Simulation summary

DFT (r2SCAN) gives ScHf2Fe4Ge4 (space group Immm) an enthalpy of formation of -0.46 eV per atom. r2SCAN+rVV10 gives Sr3SnCl8 (space group I4/mmm) an enthalpy of formation of -2.48 eV per atom. r2SCAN+rVV10 gives Rb2Pd3ThS6 (space group Fmmm) an enthalpy of formation of -1.23 eV per atom. DFT (r2SCAN) predicts that La2Co15Cu2 (space group R-3m) has an enthalpy of formation of 0.02 eV per atom. DFT (r2SCAN) predicts that ScCu (space group Pnma) has an enthalpy of formation of -0.24 eV per atom. DFT (r2SCAN) gives MoAl (space group Fd-3m) an enthalpy of formation of -0.23 eV per atom. DFT (r2SCAN) gives NaPbIF2 (space group Cmcm) an enthalpy of formation of -2.18 eV per atom. DFT (r2SCAN) gives SrLaPdPt (space group Amm2) an enthalpy of formation of -0.92 eV per atom. r2SCAN+U gives Np2PuF11 (space group Ibam) an enthalpy of formation of -3.99 eV per atom. DFT (r2SCAN) predicts that Sc5Co4Pt (space group P4/mmm) has an enthalpy of formation of -0.51 eV per atom. r2SCAN+rVV10 predicts that SO2F2 (sulphuryl fluoride) (space group P41212) has an enthalpy of formation of -1.67 eV per atom. r2SCAN+U gives Bi2MnTiO6 (space group Pm) an enthalpy of formation of -2.07 eV per atom. DFT (r2SCAN) predicts that Sr2ScNpS6 (space group P21/c) has an enthalpy of formation of -2.06 eV per atom. r2SCAN+U predicts that Ba3FeIr2O9 (space group P63/mmc) has an enthalpy of formation of -2.07 eV per atom. DFT (r2SCAN) predicts that Ba2RuZn4 (space group I4/mmm) has an enthalpy of formation of -0.12 eV per atom. DFT (r2SCAN) gives SrMgPdZn (space group R3m) an enthalpy of formation of -0.45 eV per atom. DFT (r2SCAN) predicts that monoclinic cobalt diarsenide has an enthalpy of formation of -0.28 eV per atom. In experiments on it, the formation enthalpy is -92.1 kJ/mol, or -0.318 eV/atom. DFT (r2SCAN) predicts that ScRhP (space group Pnma) has an enthalpy of formation of -1.40 eV per atom. r2SCAN+rVV10 gives ordered RbI0.5Br0.5 (space group R-3m) an enthalpy of formation of -1.84 eV per atom. DFT (r2SCAN) predicts that ScZr2Ru3 (space group P4/mmm) has an enthalpy of formation of -0.72 eV per atom. DFT (r2SCAN) gives AgIn4Ga2 (space group Cc) an enthalpy of formation of 0.04 eV per atom. DFT (r2SCAN) gives ScSn2 (space group Cmmm) an enthalpy of formation of -0.43 eV per atom. r2SCAN+rVV10 predicts that C9H11CdClN6O (space group P-1) has an enthalpy of formation of -0.16 eV per atom. DFT (r2SCAN) gives Li2IrAgH6 (space group P-3m1) an enthalpy of formation of -0.32 eV per atom.